Relaxed structures from a DFT study of Mn on Ga's site next to interstitial H in GaN (P63mc)

They can include metastable forms and reference structures, such as a clean host or a free molecule. Learned potentials proposed many of the starting structures, and made any amorphous part.

A periodic cell (Ga149HMnN150, charge +2, net moment 3 μB), relaxed in r2SCAN:
301
Lattice="15.919 0 0 -7.9595 13.7863 0 0 0 15.5531" pbc="T T T"
Ga 6.371 1.841 0.004
Ga 9.545 1.841 0.004
Ga 3.21 1.862 0.026
Ga 12.706 1.862 0.026
Ga -1.627 4.608 0.026
Ga 1.624 4.608 0.026
Ga 4.786 4.602 0.006
Ga 7.958 4.598 0.002
Ga 11.13 4.602 0.006
Ga -3.19 7.355 0.004
Ga -0.001 7.358 0.007
Ga 3.187 7.355 0.004
Ga 6.368 7.352 0.002
Ga 9.548 7.352 0.002
Ga -4.777 10.105 0.004
Ga -1.591 10.111 0.003
Ga 1.589 10.111 0.003
Ga 4.775 10.105 0.004
Ga 7.958 10.097 0.006
Ga -6.375 12.832 0.026
Ga 6.373 12.832 0.026
Ga -3.181 12.865 0.007
Ga -0.001 12.865 0.003
Ga 3.178 12.865 0.007
H -0.001 1.838 1.174
N 3.176 1.835 1.959
N 6.365 1.839 1.952
N 9.551 1.839 1.952
N 12.74 1.835 1.959
N -1.587 4.591 1.959
N 1.585 4.591 1.959
N 4.769 4.593 1.955
N 7.958 4.595 1.952
N 11.147 4.593 1.955
N -3.185 7.352 1.952
N -0.001 7.351 1.956
N 3.182 7.352 1.952
N 6.366 7.353 1.952
N 9.55 7.353 1.952
N -4.778 10.111 1.952
N -1.593 10.11 1.953
N 1.591 10.11 1.953
N 4.775 10.111 1.952
N 7.958 10.116 1.955
N -6.37 12.875 1.959
N -3.186 12.868 1.956
N -0.001 12.868 1.953
N 3.184 12.868 1.956
N 6.367 12.875 1.959
N -0.001 1.838 2.19
Ga 4.786 0.915 2.602
Ga 7.958 0.917 2.595
Ga 11.13 0.915 2.602
Ga 3.186 3.679 2.613
Ga 6.368 3.677 2.597
Ga 9.548 3.677 2.597
Ga 12.73 3.679 2.613
Ga -1.596 6.446 2.602
Ga 1.593 6.446 2.602
Ga 4.776 6.435 2.597
Ga 7.958 6.434 2.595
Ga 11.14 6.435 2.597
Ga -3.183 9.192 2.595
Ga -0.001 9.195 2.596
Ga 3.181 9.192 2.595
Ga 6.366 9.189 2.597
Ga 9.55 9.189 2.597
Ga -4.768 11.94 2.602
Ga -1.59 11.946 2.596
Ga 1.587 11.946 2.596
Ga 4.765 11.94 2.602
Ga 7.958 11.944 2.613
Ga 1.637 0.892 2.663
Ga 14.279 0.892 2.663
Ga -0.001 3.731 2.663
N 4.774 0.921 4.55
N 7.958 0.919 4.544
N 11.142 0.921 4.55
N 6.366 3.676 4.545
N 9.55 3.676 4.545
N -1.594 6.433 4.55
N 1.591 6.433 4.55
N 4.774 6.434 4.545
N 7.958 6.434 4.545
N 11.142 6.434 4.545
N -3.185 9.191 4.544
N -0.001 9.191 4.545
N 3.182 9.191 4.544
N 6.366 9.191 4.545
N 9.55 9.191 4.545
N -4.778 11.948 4.55
N -1.593 11.948 4.545
N 1.591 11.948 4.545
N 4.776 11.948 4.55
N 1.599 0.914 4.591
N 14.317 0.914 4.591
N -0.001 3.686 4.591
N 3.18 3.675 4.557
N 12.736 3.675 4.557
N 7.958 11.951 4.557
Ga -0.001 1.838 5.214
Ga 3.194 1.84 5.21
Ga 6.37 1.84 5.187
Ga 9.546 1.84 5.187
Ga 12.723 1.84 5.21
Ga -1.601 4.604 5.21
Ga 1.598 4.604 5.21
Ga 4.78 4.599 5.188
Ga 7.958 4.597 5.186
Ga 11.136 4.599 5.188
Ga -3.188 7.356 5.187
Ga -0.001 7.357 5.188
Ga 3.186 7.356 5.187
Ga 6.368 7.352 5.186
Ga 9.549 7.352 5.186
Ga -4.776 10.106 5.187
Ga -1.593 10.11 5.186
Ga 1.59 10.11 5.186
Ga 4.774 10.106 5.187
Ga 7.958 10.104 5.188
Ga -6.365 12.857 5.21
Ga -3.182 12.866 5.188
Ga -0.001 12.867 5.186
Ga 3.179 12.866 5.188
Ga 6.362 12.857 5.21
N 6.368 1.839 7.138
N 9.548 1.839 7.138
N 4.778 4.598 7.138
N 7.958 4.596 7.138
N 11.139 4.598 7.138
N -3.187 7.354 7.138
N -0.001 7.355 7.138
N 3.184 7.354 7.138
N 6.367 7.353 7.138
N 9.55 7.353 7.138
N -4.777 10.108 7.138
N -1.593 10.11 7.138
N 1.591 10.11 7.138
N 4.774 10.108 7.138
N 7.958 10.106 7.138
N -3.183 12.866 7.138
N -0.001 12.868 7.138
N 3.181 12.866 7.138
N -0.001 1.838 7.165
N 3.186 1.839 7.158
N 12.731 1.839 7.158
N -1.595 4.598 7.158
N 1.593 4.598 7.158
N -6.368 12.864 7.158
N 6.365 12.864 7.158
Ga 1.595 0.917 7.784
Ga 4.784 0.915 7.776
Ga 7.958 0.918 7.776
Ga 11.132 0.915 7.776
Ga 14.321 0.917 7.784
Ga -0.001 3.682 7.784
Ga 3.192 3.682 7.777
Ga 6.369 3.677 7.776
Ga 9.547 3.677 7.776
Ga 12.724 3.682 7.777
Ga -1.595 6.445 7.776
Ga 1.592 6.445 7.776
Ga 4.776 6.436 7.776
Ga 7.958 6.434 7.776
Ga 11.14 6.436 7.776
Ga -3.184 9.192 7.776
Ga -0.001 9.194 7.776
Ga 3.181 9.192 7.776
Ga 6.365 9.188 7.776
Ga 9.551 9.188 7.776
Ga -4.768 11.942 7.776
Ga -1.591 11.947 7.776
Ga 1.588 11.947 7.776
Ga 4.766 11.942 7.776
Ga 7.958 11.937 7.777
N 4.783 0.915 9.729
N 7.958 0.918 9.73
N 11.134 0.915 9.729
N 3.191 3.681 9.729
N 6.368 3.676 9.731
N 9.549 3.676 9.731
N 12.726 3.681 9.729
N -1.594 6.443 9.729
N 1.591 6.443 9.729
N 4.775 6.435 9.731
N 7.958 6.434 9.73
N 11.142 6.435 9.731
N -3.184 9.192 9.73
N -0.001 9.193 9.73
N 3.181 9.192 9.73
N 6.365 9.19 9.731
N 9.551 9.19 9.731
N -4.769 11.943 9.729
N -1.592 11.947 9.73
N 1.589 11.947 9.73
N 4.767 11.943 9.729
N 7.958 11.939 9.729
N 1.593 0.918 9.754
N 14.324 0.918 9.754
N -0.001 3.679 9.754
Ga -0.001 1.838 10.343
Ga 3.205 1.846 10.343
Ga 12.712 1.846 10.343
Ga -1.611 4.611 10.343
Ga 1.608 4.611 10.343
Ga -6.364 12.844 10.343
Ga 6.362 12.844 10.343
Ga 6.373 1.84 10.366
Ga 9.544 1.84 10.366
Ga 4.784 4.601 10.367
Ga 7.958 4.597 10.367
Ga 11.132 4.601 10.367
Ga -3.189 7.358 10.366
Ga -0.001 7.36 10.366
Ga 3.187 7.358 10.366
Ga 6.368 7.352 10.367
Ga 9.548 7.352 10.367
Ga -4.775 10.104 10.366
Ga -1.592 10.111 10.367
Ga 1.59 10.111 10.367
Ga 4.772 10.104 10.366
Ga 7.958 10.099 10.367
Ga -3.179 12.864 10.366
Ga -0.001 12.866 10.367
Ga 3.176 12.864 10.366
N 3.209 1.849 12.305
N 6.37 1.84 12.323
N 9.546 1.84 12.323
N 12.708 1.849 12.305
N -1.616 4.613 12.305
N 1.613 4.613 12.305
N 4.778 4.598 12.324
N 7.958 4.597 12.322
N 11.139 4.598 12.324
N -3.189 7.356 12.323
N -0.001 7.353 12.324
N 3.186 7.356 12.323
N 6.367 7.352 12.322
N 9.549 7.352 12.322
N -4.777 10.106 12.323
N -1.593 10.11 12.322
N 1.591 10.11 12.322
N 4.774 10.106 12.323
N 7.958 10.106 12.324
N -6.365 12.839 12.305
N 6.363 12.839 12.305
N -3.185 12.867 12.324
N -0.001 12.867 12.322
N 3.183 12.867 12.324
N -0.001 1.838 12.391
Ga 1.667 0.875 12.842
Ga 14.249 0.875 12.842
Ga -0.001 3.765 12.842
Ga 4.795 0.915 12.956
Ga 7.958 0.917 12.959
Ga 11.122 0.915 12.956
Ga 3.196 3.684 12.953
Ga 6.371 3.678 12.96
Ga 9.545 3.678 12.96
Ga 12.72 3.684 12.953
Ga 4.778 6.437 12.96
Ga 7.958 6.434 12.96
Ga 11.138 6.437 12.96
Ga -1.6 6.453 12.956
Ga 1.597 6.453 12.956
Ga -3.183 9.192 12.959
Ga -0.001 9.196 12.959
Ga 3.18 9.192 12.959
Ga 6.365 9.186 12.96
Ga 9.551 9.186 12.96
Ga -4.763 11.933 12.956
Ga -1.589 11.946 12.959
Ga 1.587 11.946 12.959
Ga 4.761 11.933 12.956
Ga 7.958 11.932 12.953
Mn -0.001 1.838 14.768
N 1.571 0.931 14.861
N 4.76 0.92 14.914
N 7.958 0.918 14.914
N 11.157 0.92 14.914
N 14.346 0.931 14.861
N -0.001 3.654 14.861
N 3.176 3.673 14.913
N 6.364 3.675 14.914
N 9.552 3.675 14.914
N 12.741 3.673 14.913
N -1.587 6.421 14.914
N 1.584 6.421 14.914
N 4.772 6.433 14.914
N 7.958 6.434 14.914
N 11.144 6.433 14.914
N -3.184 9.192 14.914
N -0.001 9.188 14.914
N 3.181 9.192 14.914
N 6.366 9.194 14.914
N 9.551 9.194 14.914
N -1.596 11.95 14.914
N 1.593 11.95 14.914
N -4.785 11.961 14.914
N 4.782 11.961 14.914
N 7.958 11.956 14.913

A periodic cell (Ga149HMnN150, charge +1, net moment 4 μB), relaxed in r2SCAN:
301
Lattice="15.919 0 0 -7.9595 13.7863 0 0 0 15.5531" pbc="T T T"
Ga 3.191 1.83 0.008
Ga 6.371 1.837 0.002
Ga 9.555 1.841 0.003
Ga 12.746 1.859 0.01
Ga -1.625 4.636 0.009
Ga 1.588 4.606 0.008
Ga 4.768 4.591 0.001
Ga 7.952 4.594 0.001
Ga 11.132 4.6 0.003
Ga 6.363 7.348 0.001
Ga 9.544 7.349 0.001
Ga -3.196 7.364 0.004
Ga -0.006 7.362 0.001
Ga 3.185 7.357 0.002
Ga -4.773 10.095 0.004
Ga -1.59 10.111 0.001
Ga 1.594 10.115 0.002
Ga 4.78 10.112 0.003
Ga 7.958 10.098 0.003
Ga -6.35 12.819 0.009
Ga -3.179 12.858 0.001
Ga 0.005 12.867 0.002
Ga 3.191 12.872 0.005
Ga 6.39 12.867 0.01
H -0.066 1.8 1.186
N 3.175 1.831 1.955
N 6.366 1.837 1.953
N 9.551 1.839 1.954
N 12.741 1.838 1.96
N -1.596 4.6 1.958
N 1.581 4.592 1.955
N 4.765 4.59 1.953
N 7.954 4.594 1.953
N 11.142 4.594 1.956
N 6.363 7.35 1.953
N -3.19 7.354 1.956
N -0.003 7.354 1.954
N 3.181 7.352 1.953
N 9.546 7.35 1.954
N -4.778 10.105 1.956
N -1.593 10.11 1.953
N 1.592 10.112 1.954
N 4.776 10.11 1.954
N 7.957 10.111 1.956
N -6.366 12.862 1.958
N -3.185 12.865 1.954
N 0.001 12.868 1.954
N 3.187 12.869 1.957
N 6.37 12.873 1.96
N -0.008 1.834 2.2
Ga 1.636 0.883 2.65
Ga 4.782 0.914 2.596
Ga 7.959 0.918 2.594
Ga 11.135 0.92 2.597
Ga -0.009 3.733 2.649
Ga 3.178 3.673 2.6
Ga 6.363 3.675 2.593
Ga 9.546 3.677 2.595
Ga 12.73 3.679 2.605
Ga -1.599 6.446 2.599
Ga 1.591 6.442 2.596
Ga 4.772 6.431 2.593
Ga 7.955 6.432 2.594
Ga 11.138 6.434 2.595
Ga -3.184 9.191 2.596
Ga 0 9.195 2.593
Ga 3.182 9.192 2.594
Ga 6.365 9.187 2.595
Ga 9.549 9.187 2.595
Ga -4.769 11.937 2.599
Ga -1.589 11.947 2.593
Ga 1.592 11.949 2.594
Ga 4.772 11.942 2.597
Ga 7.959 11.943 2.605
Ga 14.27 0.886 2.669
N 4.774 0.919 4.547
N 7.958 0.919 4.545
N 11.142 0.921 4.549
N 6.364 3.675 4.544
N 9.548 3.676 4.546
N -1.595 6.434 4.55
N 1.59 6.433 4.547
N 4.773 6.432 4.544
N 7.956 6.432 4.546
N 11.141 6.434 4.546
N -3.184 9.191 4.546
N 0 9.192 4.545
N 3.182 9.191 4.545
N 6.365 9.189 4.546
N 9.55 9.189 4.546
N -4.777 11.946 4.55
N -1.591 11.948 4.545
N 1.592 11.949 4.546
N 4.776 11.947 4.549
N 1.598 0.912 4.583
N 14.314 0.912 4.597
N -0.004 3.686 4.583
N 3.178 3.673 4.551
N 12.734 3.675 4.556
N 7.958 11.949 4.556
Ga -0.002 1.838 5.207
Ga 3.191 1.838 5.203
Ga 6.369 1.838 5.185
Ga 9.547 1.839 5.186
Ga 12.722 1.841 5.211
Ga -1.601 4.603 5.206
Ga 1.595 4.602 5.203
Ga 4.775 4.596 5.184
Ga 7.956 4.595 5.185
Ga 11.137 4.598 5.187
Ga -3.189 7.355 5.186
Ga -0.001 7.356 5.185
Ga 3.184 7.354 5.185
Ga 6.365 7.351 5.185
Ga 9.548 7.351 5.186
Ga -4.777 10.105 5.186
Ga -1.592 10.11 5.185
Ga 1.591 10.111 5.185
Ga 4.774 10.107 5.186
Ga 7.958 10.104 5.187
Ga -6.366 12.856 5.206
Ga -3.182 12.865 5.185
Ga 0 12.867 5.185
Ga 3.182 12.867 5.187
Ga 6.363 12.855 5.211
N 6.368 1.838 7.137
N 9.55 1.839 7.139
N 4.776 4.596 7.136
N 7.957 4.595 7.138
N 11.138 4.597 7.138
N -3.188 7.354 7.137
N -0.001 7.356 7.136
N 3.184 7.354 7.137
N 6.366 7.352 7.138
N 9.548 7.351 7.138
N -4.777 10.107 7.137
N -1.592 10.11 7.137
N 1.592 10.111 7.138
N 4.775 10.109 7.139
N 7.958 10.106 7.138
N -3.182 12.866 7.136
N 0 12.867 7.138
N 3.183 12.867 7.139
N 0 1.839 7.158
N 3.185 1.838 7.153
N 12.732 1.839 7.158
N -1.595 4.598 7.154
N 1.592 4.598 7.152
N -6.367 12.864 7.154
N 6.366 12.865 7.158
Ga 1.593 0.917 7.786
Ga 4.783 0.915 7.776
Ga 7.959 0.918 7.776
Ga 11.136 0.916 7.781
Ga 14.326 0.919 7.788
Ga -0.001 3.679 7.785
Ga 3.189 3.68 7.776
Ga 6.367 3.676 7.776
Ga 9.547 3.677 7.777
Ga 12.726 3.681 7.779
Ga -1.594 6.444 7.775
Ga 1.592 6.443 7.776
Ga 4.775 6.434 7.776
Ga 7.957 6.433 7.777
Ga 11.14 6.435 7.776
Ga -3.184 9.191 7.775
Ga 0 9.194 7.776
Ga 3.183 9.192 7.776
Ga 6.365 9.188 7.777
Ga 9.55 9.188 7.776
Ga -4.769 11.942 7.775
Ga -1.59 11.947 7.776
Ga 1.591 11.948 7.777
Ga 4.769 11.944 7.781
Ga 7.958 11.938 7.779
N 1.593 0.917 9.749
N 4.784 0.914 9.727
N 7.961 0.919 9.73
N 11.14 0.917 9.732
N -0.002 3.679 9.749
N 3.188 3.679 9.727
N 6.366 3.675 9.73
N 9.548 3.676 9.731
N 12.726 3.68 9.728
N -1.594 6.445 9.725
N 1.591 6.444 9.727
N 4.774 6.434 9.73
N 7.957 6.433 9.73
N 11.141 6.435 9.73
N -3.183 9.192 9.728
N 0.001 9.194 9.73
N 3.184 9.193 9.73
N 6.365 9.189 9.731
N 9.551 9.189 9.73
N -4.767 11.942 9.725
N -1.589 11.948 9.73
N 1.593 11.949 9.731
N 4.772 11.947 9.732
N 7.958 11.939 9.728
N 14.331 0.922 9.753
Ga 3.202 1.843 10.348
Ga -1.61 4.611 10.345
Ga 1.604 4.609 10.348
Ga -6.363 12.845 10.345
Ga 0.006 1.842 10.371
Ga 6.373 1.838 10.367
Ga 9.549 1.839 10.37
Ga 12.723 1.845 10.356
Ga 4.78 4.598 10.369
Ga 7.957 4.596 10.368
Ga 11.134 4.6 10.369
Ga -3.189 7.357 10.366
Ga -0.001 7.359 10.367
Ga 3.186 7.358 10.367
Ga 6.366 7.351 10.368
Ga 9.548 7.351 10.368
Ga -4.775 10.104 10.366
Ga -1.592 10.111 10.368
Ga 1.592 10.112 10.368
Ga 4.775 10.108 10.37
Ga 7.958 10.101 10.369
Ga -3.179 12.864 10.367
Ga 0.001 12.867 10.368
Ga 3.182 12.867 10.371
Ga 6.367 12.854 10.356
N 3.211 1.844 12.302
N 6.374 1.838 12.322
N 9.552 1.84 12.324
N 12.722 1.85 12.312
N -1.624 4.623 12.295
N 1.61 4.617 12.302
N 4.774 4.595 12.324
N 7.956 4.595 12.323
N 11.136 4.598 12.323
N -3.193 7.358 12.319
N -0.002 7.356 12.323
N 3.187 7.359 12.322
N 6.365 7.35 12.323
N 9.546 7.35 12.322
N -4.776 10.1 12.319
N -1.592 10.11 12.322
N 1.594 10.113 12.323
N 4.777 10.11 12.324
N 7.958 10.103 12.323
N -6.36 12.826 12.295
N -3.182 12.865 12.323
N 0.003 12.868 12.323
N 3.188 12.87 12.327
N 6.371 12.851 12.312
N 0.017 1.848 12.391
Ga 1.673 0.857 12.872
Ga 14.277 0.891 12.897
Ga -0.013 3.778 12.872
Ga 4.794 0.914 12.959
Ga 7.963 0.918 12.961
Ga 11.135 0.92 12.963
Ga 3.186 3.678 12.955
Ga 6.367 3.676 12.961
Ga 9.546 3.678 12.962
Ga 12.724 3.687 12.959
Ga 4.775 6.434 12.961
Ga 7.956 6.432 12.961
Ga 11.137 6.437 12.961
Ga -1.604 6.457 12.96
Ga 1.597 6.453 12.959
Ga -3.183 9.192 12.96
Ga 0.001 9.197 12.961
Ga 3.184 9.195 12.961
Ga 6.366 9.186 12.962
Ga 9.551 9.185 12.961
Ga -4.762 11.927 12.96
Ga -1.586 11.947 12.961
Ga 1.594 11.95 12.962
Ga 4.773 11.941 12.963
Ga 7.962 11.934 12.959
N 1.644 0.828 14.85
Mn 0.077 1.883 14.826
N -0.053 3.768 14.85
N 4.774 0.915 14.914
N 7.964 0.92 14.915
N 11.161 0.927 14.919
N 14.34 0.927 14.882
N 3.161 3.664 14.913
N 6.358 3.673 14.915
N 9.547 3.677 14.916
N 12.732 3.686 14.914
N 1.587 6.435 14.914
N 4.768 6.428 14.915
N 7.953 6.43 14.914
N 11.138 6.435 14.915
N -1.605 6.459 14.913
N -3.181 9.193 14.913
N 0.004 9.196 14.914
N 3.186 9.195 14.915
N 6.365 9.187 14.916
N 9.55 9.187 14.915
N -4.761 11.925 14.913
N -1.586 11.949 14.914
N 7.966 11.942 14.914
N 1.601 11.954 14.916
N 4.791 11.961 14.919

A periodic cell (Ga149HMnN150, net moment 5 μB), relaxed in r2SCAN:
301
Lattice="15.919 0 0 -7.9595 13.7863 0 0 0 15.5531" pbc="T T T"
Ga 6.375 1.84 0.002
Ga 9.541 1.84 0.002
Ga 4.774 4.595 0
Ga 7.958 4.598 0.001
Ga 11.142 4.595 0
Ga -3.192 7.36 0.002
Ga 3.189 7.36 0.002
Ga 6.368 7.352 0.001
Ga 9.548 7.352 0.001
Ga -4.774 10.101 0.002
Ga -1.594 10.11 0
Ga 1.591 10.11 0
Ga 4.771 10.101 0.002
Ga 7.958 10.111 0
Ga -0.001 12.868 0
H -0.001 1.838 1.191
N 3.185 1.837 1.958
N 6.37 1.841 1.957
N 9.547 1.841 1.957
N 12.731 1.837 1.958
N -1.594 4.598 1.958
N 1.591 4.598 1.958
N 4.773 4.595 1.955
N 7.958 4.597 1.954
N 11.144 4.595 1.955
N -3.189 7.355 1.957
N -0.001 7.353 1.954
N 3.186 7.355 1.957
N 6.367 7.352 1.954
N 9.549 7.352 1.954
N -4.777 10.106 1.957
N -1.594 10.11 1.954
N 1.591 10.11 1.954
N 4.775 10.106 1.957
N 7.958 10.112 1.955
N -6.367 12.866 1.958
N -3.185 12.867 1.954
N -0.001 12.868 1.954
N 3.182 12.867 1.954
N 6.364 12.866 1.958
N -0.001 1.838 2.208
Ga 1.644 0.888 2.645
Ga 4.782 0.919 2.593
Ga 7.958 0.919 2.594
Ga 11.134 0.919 2.593
Ga 14.272 0.888 2.645
Ga -0.001 3.738 2.645
Ga 3.182 3.676 2.596
Ga 6.367 3.678 2.593
Ga 9.549 3.678 2.593
Ga 12.734 3.676 2.596
Ga -1.597 6.441 2.593
Ga 1.594 6.441 2.593
Ga 4.776 6.434 2.593
Ga 7.958 6.434 2.593
Ga 11.14 6.434 2.593
Ga -3.185 9.191 2.594
Ga -0.001 9.192 2.591
Ga 3.182 9.191 2.594
Ga 6.367 9.19 2.593
Ga 9.549 9.19 2.593
Ga -4.773 11.941 2.593
Ga -1.593 11.948 2.591
Ga 1.59 11.948 2.591
Ga 4.77 11.941 2.593
Ga 7.958 11.949 2.596
N 4.776 0.92 4.548
N 7.958 0.918 4.547
N 11.14 0.92 4.548
N 6.367 3.677 4.546
N 9.549 3.677 4.546
N -1.595 6.435 4.548
N 1.592 6.435 4.548
N 4.775 6.434 4.546
N 7.958 6.434 4.547
N 11.141 6.434 4.546
N -3.184 9.192 4.547
N -0.001 9.192 4.545
N 3.182 9.192 4.547
N 6.366 9.19 4.546
N 9.55 9.19 4.546
N -4.777 11.947 4.548
N -1.593 11.948 4.545
N 1.59 11.948 4.545
N 4.774 11.947 4.548
N 1.601 0.913 4.583
N 14.315 0.913 4.583
N -0.001 3.689 4.583
N 3.181 3.676 4.552
N 12.735 3.676 4.552
N 7.958 11.95 4.552
Ga -0.001 1.838 5.198
Ga 3.191 1.84 5.202
Ga 6.368 1.839 5.185
Ga 9.548 1.839 5.185
Ga 12.725 1.84 5.202
Ga -1.6 4.602 5.202
Ga 1.597 4.602 5.202
Ga 4.776 4.597 5.184
Ga 7.958 4.596 5.185
Ga 11.14 4.597 5.184
Ga -3.187 7.354 5.185
Ga -0.001 7.355 5.184
Ga 3.184 7.354 5.185
Ga 6.367 7.353 5.185
Ga 9.549 7.353 5.185
Ga -4.777 10.108 5.185
Ga -1.593 10.111 5.185
Ga 1.59 10.111 5.185
Ga 4.774 10.108 5.185
Ga 7.958 10.108 5.184
Ga -6.366 12.859 5.202
Ga -3.183 12.866 5.184
Ga -0.001 12.867 5.185
Ga 3.181 12.866 5.184
Ga 6.363 12.859 5.202
N 6.368 1.839 7.137
N 9.548 1.839 7.137
N 4.777 4.597 7.136
N 7.958 4.596 7.138
N 11.139 4.597 7.136
N -3.187 7.354 7.137
N -0.001 7.355 7.136
N 3.184 7.354 7.137
N 6.367 7.353 7.138
N 9.549 7.353 7.138
N -4.777 10.108 7.137
N -1.593 10.11 7.138
N 1.59 10.11 7.138
N 4.774 10.108 7.137
N 7.958 10.107 7.136
N -3.183 12.866 7.136
N -0.001 12.867 7.138
N 3.18 12.866 7.136
N -0.001 1.838 7.15
N 3.185 1.838 7.151
N 12.731 1.838 7.151
N -1.595 4.598 7.151
N 1.592 4.598 7.151
N -6.368 12.865 7.151
N 6.365 12.865 7.151
Ga 1.59 0.919 7.786
Ga 4.78 0.916 7.777
Ga 7.958 0.919 7.776
Ga 11.136 0.916 7.777
Ga 14.326 0.919 7.786
Ga -0.001 3.676 7.786
Ga 3.188 3.68 7.777
Ga 6.367 3.677 7.777
Ga 9.549 3.677 7.777
Ga 12.728 3.68 7.777
Ga -1.594 6.44 7.777
Ga 1.591 6.44 7.777
Ga 4.775 6.435 7.777
Ga 7.958 6.434 7.777
Ga 11.141 6.435 7.777
Ga -3.185 9.191 7.776
Ga -0.001 9.192 7.777
Ga 3.182 9.191 7.776
Ga 6.366 9.19 7.777
Ga 9.55 9.19 7.777
Ga -4.772 11.945 7.777
Ga -1.592 11.948 7.777
Ga 1.589 11.948 7.777
Ga 4.769 11.945 7.777
Ga 7.958 11.941 7.777
N 1.589 0.92 9.745
N 4.781 0.915 9.726
N 7.958 0.918 9.728
N 11.135 0.915 9.726
N 14.327 0.92 9.745
N -0.001 3.675 9.745
N 3.189 3.681 9.724
N 6.367 3.677 9.729
N 9.549 3.677 9.729
N 12.727 3.681 9.724
N -1.594 6.442 9.726
N 1.591 6.442 9.726
N 4.775 6.435 9.729
N 7.958 6.434 9.73
N 11.141 6.435 9.729
N -3.184 9.192 9.728
N -0.001 9.192 9.73
N 3.181 9.192 9.728
N 6.366 9.19 9.729
N 9.55 9.19 9.729
N -4.77 11.944 9.726
N -1.592 11.948 9.73
N 1.589 11.948 9.73
N 4.768 11.944 9.726
N 7.958 11.94 9.724
Ga -0.001 1.838 10.392
Ga 3.195 1.843 10.354
Ga 6.369 1.839 10.369
Ga 9.547 1.839 10.369
Ga 12.721 1.843 10.354
Ga -1.604 4.604 10.354
Ga 1.601 4.604 10.354
Ga 4.778 4.598 10.371
Ga 7.958 4.596 10.37
Ga 11.138 4.598 10.371
Ga -3.187 7.355 10.369
Ga -0.001 7.355 10.371
Ga 3.184 7.355 10.369
Ga 6.367 7.353 10.37
Ga 9.55 7.353 10.37
Ga -4.776 10.107 10.369
Ga -1.593 10.11 10.37
Ga 1.59 10.11 10.37
Ga 4.773 10.107 10.369
Ga 7.958 10.105 10.371
Ga -6.367 12.854 10.354
Ga -3.183 12.866 10.371
Ga -0.001 12.867 10.37
Ga 3.18 12.866 10.371
Ga 6.364 12.854 10.354
N 3.211 1.849 12.298
N 6.372 1.841 12.32
N 9.544 1.841 12.32
N 12.705 1.849 12.298
N -1.617 4.616 12.298
N 1.614 4.616 12.298
N 4.778 4.598 12.323
N 7.958 4.597 12.322
N 11.138 4.598 12.323
N -3.191 7.357 12.32
N -0.001 7.353 12.324
N 3.188 7.357 12.32
N 6.367 7.352 12.322
N 9.549 7.352 12.322
N -4.776 10.103 12.32
N -1.594 10.11 12.322
N 1.591 10.11 12.322
N 4.773 10.103 12.32
N 7.958 10.105 12.323
N -6.364 12.837 12.298
N 6.361 12.837 12.298
N -3.185 12.867 12.324
N -0.001 12.868 12.322
N 3.182 12.867 12.324
N -0.001 1.838 12.385
Ga 1.667 0.875 12.914
Ga 14.249 0.875 12.914
Ga -0.001 3.765 12.914
Ga 4.789 0.92 12.966
Ga 7.958 0.919 12.963
Ga 11.127 0.92 12.966
Ga 3.186 3.679 12.961
Ga 6.368 3.678 12.963
Ga 9.548 3.678 12.963
Ga 12.73 3.679 12.961
Ga -1.601 6.446 12.966
Ga 1.598 6.446 12.966
Ga 4.776 6.435 12.963
Ga 7.958 6.434 12.961
Ga 11.14 6.435 12.963
Ga -3.185 9.191 12.963
Ga -0.001 9.193 12.963
Ga 3.182 9.191 12.963
Ga 6.366 9.189 12.963
Ga 9.55 9.189 12.963
Ga -4.77 11.935 12.966
Ga -1.592 11.948 12.963
Ga 1.589 11.948 12.963
Ga 4.767 11.935 12.966
Ga 7.958 11.944 12.961
Mn -0.001 1.838 14.848
N 1.724 0.842 14.855
N 14.192 0.842 14.855
N 4.802 0.92 14.916
N 7.958 0.919 14.915
N 11.114 0.92 14.916
N 3.183 3.677 14.914
N 6.368 3.679 14.916
N 9.548 3.679 14.916
N 12.734 3.677 14.914
N -0.001 3.831 14.855
N 4.777 6.434 14.916
N 7.958 6.434 14.914
N 11.139 6.434 14.916
N -1.608 6.457 14.916
N 1.605 6.457 14.916
N -3.185 9.191 14.915
N -0.001 9.194 14.915
N 3.182 9.191 14.915
N 6.367 9.188 14.916
N 9.549 9.188 14.916
N -4.764 11.924 14.916
N -1.591 11.947 14.915
N 1.588 11.947 14.915
N 4.761 11.924 14.916
N 7.958 11.948 14.914
Ga 3.197 1.831 15.549
Ga 12.719 1.831 15.549
Ga -1.594 4.612 15.549
Ga 1.591 4.612 15.549
Ga -0.001 7.354 15.55
Ga -6.356 12.859 15.549
Ga -3.184 12.867 15.55
Ga 3.181 12.867 15.55
Ga 6.353 12.859 15.549
